DFT results

We ran HSE on orthorhombic Ni3V (#59) and found that its theoretical Eg is 0.00 eV.
We ran GGA-PBEsol on orthorhombic Ag5Ni3 (#65) and found that its theoretical Eg is 0.00 eV.
When a (10-11)-oriented trigonal Cu2Ni surface (#164) (d_slab = 10.2 Å) is calculated with HSE12s, the theoretical Eg is 0.00 eV.
We ran vdW-DF3-opt2 on a (10-10)-oriented trigonal IrNaS2 surface (#164) (d_slab = 9.4 Å) and found that its theoretical Eg is 0.00 eV.